Calculated properties

When the (001) surface of YSc2Te4 (C2/m) (6.4 Å film) is calculated with r²SCAN+SOC, the calculated energy gap is 0.00 eV.
When the (10-11) face of Fe3GaAl (R-3m) (12.5 Å slab) is calculated with PBEsol, the E_surf is 2.08 J/m^2.
We ran HSE06 on a neutral Pd-on-Br antisite (site 2 of 2) in Ba4PtPdBr2 (P2/m) (32-atom cell) and found that its electronic DOS in a window of about ±0.4 eV centered on the Fermi energy is 0.453 states/eV per atom.
We ran PBEsol on an I_{Te} center in bismuth oxytelluride (I4/mmm) (substituted fraction x = 1/5) and found that its electronic DOS in a window of about ±0.4 eV centered on the Fermi energy is 0.134 states/eV per atom.